{"compound": "monoclinic ordered AgSe0.25S0.75", "space_group": "Pm, No. 6", "method": "PET-OMat-S (machine-learned potential)", "remark": "doubtful: the cell and its end members may not have kept one structure", "energy relative to the composition-weighted average of AgSe and AgS in their C2/m forms [meV/atom]": 2.813}